Compound	Space group	Method	Net magnetic moment [μB/atom]
Ti2Co3IrIn2	P4/nmm	DFT (r2SCAN)	0.14